Computed values

Task: estimate the PBEsol on rescaled r2SCAN geometries result for an unsupported 0.84-nm-thick nanosheet with (001) faces, made of nickel monosilicide (NiSi) in Pnma, No. 62 (12 atomic layers, both faces Si-terminated and cut 0.59 Å above the next Ni layer, with 5.9 H atoms/nm² adsorbed in an ordered layer on the top face, 300 K, current along [100]) (remark: not checked against measurements; for the clean film: a slightly lower magnetic state may exist).
Answer: ballistic conductance normalised by that of the bare film for the same transport direction 0.715

Task: estimate the ωB97M-V without VV10//ωB97X-D3(BJ) result for gaseous GeH3(iPr) (name: isopropylgermane) (remark: not checked against measurements).
Answer: mean electronic polarisability at zero frequency 10.8 Å^3

Task: estimate the PBE0-D3(BJ)//ωB97X-D3(BJ) result for the gas-phase protolysis WOF4 + HI → WOF3I + HF (remark: the same calculation in ωB97M-V missed its lab check on activation energies).
Answer: 298 K activation enthalpy for the singlet channel measured from the separated-reactant asymptote 50.5 kJ/mol

Task: estimate the rev-vdW-DF2 result for the reaction CCN* → C2* + N* on Si-terminated CoSi2(111) (remark: this method missed its lab check; the surface itself rearranges).
Answer: activation energy from the adsorbed reactant 1.16 eV